r²SCAN run on β-tin elemental silicon(0 0 1) surface, t_film = 4.6 Å finished: workfunction = 3.96 eV; vs experimental value: Si (Fd-3m): work function = 4.8 eV (single crystal, (001) face, clean 2x1 reconstructed surface, doping below 1e18 cm-3, photoemission yield spectroscopy)
r²SCAN run on quicksilver (Hg), slab cut parallel to the (001) plane, ca. 8 Å thick, outermost mercury exchanged for indium finished: workfunction = 3.75 eV
GGA-PBE run on PdNiZn2(1 1 0) surface (#47), t_film = 6.5 Å finished: workfunction = 4.69 eV
r²SCAN run on NbMo5 (P2/m), (100) surface, 8.3 Å film finished: workfunction = 3.94 eV
GGA-PBEsol run on CoFe(0 1 0) surface (#65), t_film = 11.9 Å finished: workfunction = 5.02 eV
GGA-PBEsol run on HfTiSi4(0 1 0) surface (#38), t_film = 3.6 Å finished: workfunction = 4.58 eV
GGA-PBEsol run on LaRhGe3(1 0 0) surface (#107), t_film = 4.4 Å finished: workfunction = 4.26 eV
GGA-PBEsol run on Ti2SO(0 1 0) surface (#44), t_film = 12.2 Å (remark: doubtful: the cells may differ in a second way, such as a distortion that only some of them made, so their differences needn't come from the stated change) finished: workfunction = 3.64 eV
optB86b-vdW run on TaWSi4(0 1 0) surface (#65), t_film = 8.0 Å finished: workfunction = 4.42 eV
RPBE run on SrNi2As2(1 0 1) surface (#139), t_film = 11.4 Å finished: workfunction = 4.14 eV
GGA-PBEsol run on TiRuO4(1 0 0) surface (#65), t_film = 9.7 Å finished: workfunction = 5.77 eV
GGA-PBEsol run on HfZrPdPtSi2(0 1 0) surface (#26), t_film = 22.6 Å finished: workfunction = 3.67 eV